DFT results

compound; symmetry; system; functional; remark; result
Nb2 S6 Se4 Sn3; Cm; 2D sheet, 1 layer; rVV10; -; VBM depth below vacuum 5.80 eV
F5 Ni1 Sc1; C2/c; neutral Ni antisite on the Sc site, 28-atom cell, from the pure elements; r2SCAN+rVV10; not the ground state; E_form 9.50 eV
Ag2 Cd4 Cl1 S7 Tl2; Cm; close pair; r2SCANh; -; computed HOMO-LUMO gap 0.908 eV
SnSi4; Imm2; -; hybrid DFT (HSE06); -; "computed largest E_g near the Fermi energy 0.535 eV; computed HOMO-LUMO gap 0.535 eV"
Co1 Fe3 Ta2; P63/mmc; (10-10) surface plane, 12.2 Å film; HSE03; -; "DOS near E_F (about ±0.2 eV) 0.628 states/eV per atom; spin polarization around the Fermi energy 16.14 %; highest spin moment of any atom 3.342 μ_B"
Li1 O4 Rb1 W1; I-4; -; DFT-PBEsol; -; heat of formation -2.26 eV atom⁻¹
Ge2 Mo3 Si1 Ti3; P-62m; -; DFT (r2SCAN); -; heat of formation -0.55 eV atom⁻¹
Ba2 Li1 O6 Ru1; Fm-3m; (110) surface plane, 8.5 Å film; DFT-PBEsol; doubtful; surface energy per unit area 0.68 J/m2
ordered Sn0.5Ge0.25Si0.25; P63mc; Sn-site Sb (next to 1 Ge and 3 Sn), 1 in 16; DFT (r2SCAN); -; "cell length a 4.265 Å; c lattice constant 14.26 Å; average distance from the dopant site to its 4 nearest neighbors 2.768 Å; atomic volume change ΔΩ/Ω_0 0.267 %"
K2CdGeSe4; I-42m; (100) surface, 7.9 Å film; DFT-PBEsol; -; computed band gap 2.15 eV
Cu2 S3 Se1 Si1 Zn1; Cm; (010) surface plane, 11.1 Å film; hybrid DFT (HSE06); -; "average distance from each atom to its closest neighbor 2.203 Å; film thickness (nucleus to nucleus) 11.26 Å; smallest interatomic separation 2.059 Å"
Er1 Ge2 Mn2; I4/mmm; -; hybrid DFT (HSE06); -; computed band gap 0.00 eV